DFT results

- NF3 on amorphous Al2O3 bearing 7.2 nm⁻² F, molecular adsorption, coverage 0.90 nm⁻²: RPBE-D3//r2SCAN+rVV10 (remark: not checked against measurements; partly dissociated, with a bond stretched by over 18%; one small patch, and a learned potential made the glass; the surface is metastable, as it has a lower form; at best metastable, as a reacted form is lower in r2SCAN+rVV10) ΔE_ads (negative means binding) -0.29 eV
- gaseous ZrCp(OH)3⁺, doublet, cation of: (cyclopentadienyl)trihydroxozirconium: ωB97X-D3(BJ) E_ZPE 3.262 eV